Simulation summary

r²SCAN+rVV10 gives amorphous Si0.6C0.4 (ρ = 2.468 g/cm³) (remark: a learned potential made the glass) a harmonic cV at 100 K of 0.205 J/g·K, a harmonic cV at 150 K of 0.381 J/g·K, a harmonic cV at 200 K of 0.535 J/g·K, a harmonic cV at 250 K of 0.660 J/g·K, a harmonic cV at 300 K of 0.757 J/g·K and a harmonic cV at 400 K of 0.889 J/g·K.
r²SCAN+rVV10 gives amorphous Te63Sb23As7Ge7 (remark: a learned potential made the glass) a high-frequency relative permittivity (ε∞) of 21.0 and an ε_static of 50.9.